Compound & Symmetry & System & Theory & Adsorption energy of H by HSE06 [eV] \\
\hline
1T'-TaTe$_2$ & C2/m, monoclinic & (20$\bar{1}$) slab & the study of adsorption in HSE06 (starting from r2SCAN+rVV10's structures) & 0.33 \\